{"formula": "LiYMo3O8", "sg": "P3m1", "xc": "r²SCAN+U", "quadrupole coupling of ⁷Li [MHz]": 0.205}
{"formula": "scheelite-type lithium yttrium molybdate", "sg": "I-4", "xc": "r²SCAN+U", "quadrupole coupling of ⁷Li [MHz]": 0.034}